First-principles data

According to r²SCAN+rVV10, rutile-phase TiO$_2$ containing 4 Al in place of Ti and 2 vacant O sites per 12 formula units (lowest arrangement found, stress-free, space group Pmma) (remark: not checked against measurements) has a relative contribution of O orbitals to the VB edge of 0.99, a Ti weight at the conduction band minimum (CBM) of 0.88 and an O weight at the conduction band minimum (CBM) of 0.09.
According to r²SCAN+rVV10, Mg-doped polar orthorhombic Hf$_{0.5}$Zr$_{0.5}$O$_2$ (Pca2₁) with Mg on 3.12% of cation sites and charge-compensating vacancies on 1.56% of O sites (film orientation (001), biaxial strain +2%, one Zr$_{16}$Hf$_{15}$MgO$_{63}$ SQS, switching path: uniform, via tetragonal) (remark: the tetragonal structure is no minimum here, so the path may pass by others) has an average volume per cation in the transition-state structure of 34.48 Å³ and a theoretical electronic band gap (at the transition state) of 4.40 eV.
According to HSE06+D3(BJ), an O dangling bond (backed by two Hf) with Cl in place of the O near the interface of amorphous HfO2 on monolayer WS2 (1.4 Å deep in a-HfO$_2$, measured from interface 2) (remark: one site in one model; shallow levels aren't counted) has an energetically favoured defect charge q throughout the energy gap of single-layer WS$_2$ of 0.00 e.
According to transition-state theory with Eckart tunneling on PW6B95-D3(BJ)//ωB97X-D3(BJ), the gas-phase reaction MoO2Br2 + HOSiH2OSiH2OH → MoO(OSiH2OSiH2OH)(OH)Br2 (second reactant: a molecular model of a pair of neighbouring silanols; surface modeled: silica) (remark: not checked against measurements; a proton relay through the neighboring OH wasn't searched, and can be far lower; another of the model's groups binds in the highest saddle, which may lie too low) has a log10(k$_∞$/cm³ molecule⁻¹ s⁻¹) at 100 °C of -21.1, a log10(k$_∞$/cm³ molecule⁻¹ s⁻¹) at 200 °C of -20.2, a log10(k$_∞$/cm³ molecule⁻¹ s⁻¹) at 300 °C of -19.6 and a log10(k$_∞$/cm³ molecule⁻¹ s⁻¹) at 400 °C of -19.2.